1. chalcopyrite zinc silicon nitride, +2% biaxial strain in the (110) plane: hybrid DFT (HSE06) out-of-plane strain ε<sub>⊥</sub> for the (110) orientation -1.134 %
2. Ni<sub>2</sub>CuAl<sub>3</sub> (P2/m, no. 10): DFT (r2SCAN) lattice parameter along the a axis 4.087 Å, unit-cell parameter b 2.893 Å, length of lattice vector c 6.456 Å, ρ<sub>calc</sub> 5.999 g/cm³, ⟨d<sub>NN</sub>⟩ 2.480 Å, avg. distance from Cu to its 14 NNs 2.679 Å
3. Mg<sub>3</sub>Hg<sub>3</sub>S<sub>4</sub>Se<sub>2</sub> (P3m1, no. 156): PET-OMAD-S+D3(BJ) (machine-learned potential) enthalpy of formation -0.81 eV/atom
4. La<sub>3</sub>HfSc<sub>2</sub>Ga<sub>6</sub> (Cmmm, no. 65): hybrid DFT (HSE06) theoretical band gap 0.00 eV
5. SnPbSi<sub>2</sub>O<sub>8</sub> (Cmmm, no. 65): DFT (LDA) electron effective mass m* 0.24 mₑ
6. Na<sub>3</sub>Sr<sub>3</sub>AsSb<sub>2</sub> (P-62m, no. 189), at 4.5 GPa: DFT (r2SCAN) theoretical band gap 1.47 eV
7. Sc<sub>3</sub>InY<sub>2</sub>N<sub>6</sub> (Pmmm, no. 47): LAK theoretical band gap 1.07 eV
8. nickel diphosphide (Pnnm, no. 58): hybrid DFT (HSE06) electronic density of states near the Fermi level (within about 0.2 eV) 0.128 states/eV per atom
9. V<sub>2</sub>S<sub>3</sub>Te (P3m1, no. 156), on the lattice of Ge2S3Te: hybrid DFT (HSE06) electronic density of states near the Fermi level (within about 0.2 eV) 0.184 states/eV per atom, degree of spin polarisation around E<sub>F</sub> 54.59 %, largest atomic spin magnetic moment 1.663 Bohr magnetons
10. Ga<sub>5</sub>PAs<sub>3</sub>Sb (Imm2, no. 44): DFT (PBEsol) cell volume per atom 23.2 Å^3/atom
11. WTe<sub>3</sub>Se<sub>8</sub> (R-3m, no. 166), at 4 GPa: rVV10 electronic density of states near the Fermi level (within about 0.4 eV) 0.420 states/eV per atom
12. SrCaGe<sub>2</sub> (Amm2, no. 38): SOGGA cell volume per atom 25.9 Å^3/atom
13. PdMg (R-3m, no. 166): DFT (PBEsol) electronic density of states near the Fermi level (within about 0.4 eV) 0.378 states/eV per atom, elastic constant C<sub>11</sub> 173.2 GPa, elastic constant C<sub>12</sub> 82.55 GPa, elastic constant C<sub>13</sub> 60.92 GPa, elastic constant C<sub>33</sub> 197.1 GPa, elastic constant C<sub>44</sub> 20.50 GPa
14. beta-magnesium silver antimonide, +0.75% biaxial strain in the (100) plane: CHGNet 0.3.0 (machine-learned potential) frequency of the lowest Γ-point optical mode (negative values denote imaginary frequencies) 42.58 1/cm
15. MoRh<sub>2</sub>Al<sub>3</sub> (P4/mmm, no. 123): PET-MAD-S 1.6 (machine-learned potential) elastic constant C<sub>44</sub> 118.6 GPa, ν (Hill average) 0.307
16. InLi2RbBr6 (#148): HLE16 electron effective mass m* 1.87 mₑ
17. HfTa2NbC4 (Pmmm): DFT (PBEsol) Θ<sub>D</sub> (elastic) 625.5 K
18. Co2Ni4Pt3 (C2/m): SOGGA11 electronic density of states near the Fermi level (within about 0.4 eV) 1.376 states/eV per atom, degree of spin polarisation around E<sub>F</sub> -65.00 %, largest atomic spin magnetic moment 1.918 Bohr magnetons, energy of mixing ΔE<sub>mix</sub> (reference states: Ni<sub>2</sub>Pt and Co<sub>2</sub>Pt, both in space group P-3m1) -9.135 meV atom⁻¹
19. Mn<sub>2</sub>Fe<sub>4</sub>Al<sub>3</sub>Sn<sub>3</sub> (Imm2, no. 44): DFT (r2SCAN) ρ<sub>calc</sub> 6.300 g/cm³, ⟨d<sub>NN</sub>⟩ 2.567 Å, lattice parameter along the a axis 5.105 Å, unit-cell parameter b 8.879 Å, length of lattice vector c 8.959 Å, avg. distance from Sn to its 6 NNs 2.680 Å
20. SrLaAl<sub>2</sub>Si<sub>2</sub> (P-3m1, no. 164): hybrid DFT (HSE06) enthalpy of formation -0.56 eV/atom
21. Ca4Al3GaO10 (C2/m): hybrid DFT (HSE06) ρ<sub>calc</sub> 3.721 g/cm³, ⟨d<sub>NN</sub>⟩ 1.911 Å, lattice parameter along the a axis 7.539 Å, unit-cell parameter b 7.785 Å, length of lattice vector c 8.082 Å, lattice angle β of the conventional cell 117.6 degrees
22. Mg<sub>2</sub>Pt<sub>4</sub>Zn<sub>2</sub>B (I4/mmm, no. 139): vdW-DF2 cell volume per atom 16.1 Å^3/atom
23. NaK<sub>2</sub>P (Fm-3m, no. 225): BEEF-vdW (remark: without LO-TO splitting) ω<sub>max</sub>(Γ) 160 1/cm
24. hexagonal WSi2 (P6222), -1% uniaxial strain along [1-100]: sX-LDA theoretical band gap 0.27 eV; vs measured: WSi2 (hexagonal, P6222): band gap = 0.4 eV (film, resistivity vs temperature)
25. Mg<sub>3</sub>Zn<sub>4</sub>S<sub>5</sub>Se<sub>2</sub> (R3m, no. 160): SCAN+rVV10 (remark: doubtful: the cell isn't fully relaxed) cell volume per atom 21.4 Å^3/atom
26. Au<sub>2</sub>ZnGeTe<sub>4</sub> (I-4, no. 82): PET-OMat-S (machine-learned potential) frequency of the lowest Γ-point optical mode (negative values denote imaginary frequencies) 19.90 1/cm
27. Ti4IrZn3 (P4/mmm): DFT (PBEsol) bulk modulus K 151 GPa
28. SrCaSc<sub>4</sub>O<sub>8</sub> (F-43m, no. 216), +1.5% biaxial strain in the (110) plane: rigid-ion Morse (force field) (remark: without LO-TO splitting) ω<sub>max</sub>(Γ) 777 1/cm
29. CsKH<sub>2</sub>S<sub>2</sub> (Pm, no. 6), -1% biaxial strain in the (100) plane: GW (G0W0@HSE06) theoretical band gap 5.78 eV
30. ZrPd<sub>2</sub>Ag (I4/mmm, no. 139): AM05 cell volume per atom 16.2 Å^3/atom
31. Li<sub>2</sub>AcAlSe<sub>3</sub>S (Cm, no. 8): DFT (PBEsol) static ε<sub>r</sub> 13.4
32. Mg4LaZn3 (P4/mmm): DFT (r2SCAN) enthalpy of formation -0.15 eV/atom